Computed values

rev-vdW-DF2 predicts that CO2/CO-covered tetragonal WSi2(112) (Si-terminated, 9.6 CO/nm²) (simulation cell of 1.24 nm² in the surface plane) (remark: the surface itself rearranges; the layer rearranges into a lower form than its reference; an adsorbed state may be short-lived; the layer has a lower arrangement that the search missed; the search may have missed a lower arrangement of the layer; may include a further rebuilding of the surface; the layer is metastable) has a r_max(O–C), adsorbate-internal bonds of 1.18 Å.